DFT results

PtAu [No. 187], [0001] axis strained uniaxially by +1% | EAM (force field) | total energy per atom referenced to zero strain 0.844 meV/atom | σ_uniaxial (tensile > 0) 1.681 GPa
GaAs [No. 194] | PET-OMat-S (machine-learned potential) | bulk elastic modulus 74 GPa; vs measured: GaAs (F-43m): bulk modulus = 74.66 GPa (298 K, isothermal)